Task: estimate the LAK on r²SCAN geometries result for an O atom (of a hydroxyl; neighbours Ga at 1.83 Å (which has 4 O); H at 0.969 Å; 0.97 Å from the defect) at interstitial H (charge -1; as a hydroxyl; nearest metals Ga at 2.3 Å, Ga at 2.8 Å, In at 3.3 Å, In at 3.3 Å and In at 3.6 Å) in a-InGaZnO4 cooled at a rate of 270 × 10¹² K/s (remark: such values missed their lab check; a learned potential made the glass; metals trap two of the electrons, and in HSE06 such forms are almost never as stable as charge +1).
Answer: quadrupole coupling C_Q of ¹⁷O -7.13 MHz and field-gradient asymmetry η 0.81